Calculations on an In atom (bonded to 6 O; 3.36 Å from the defect) at an O vacancy holding two H (charge 0; as two H on metals; the missing O was bonded to 3 In and 1 Ga; nearest metals Ga at 1.7 Å, In at 2.1 Å, In at 2.3 Å, In at 2.6 Å and Zn at 3.4 Å) in a-InGaZnO4 with LAK on r2SCAN geometries (remark: such values missed their lab check, which had only other elements; a learned potential made the glass) yield a ¹¹⁵In NQCC (C_Q) of 243 MHz.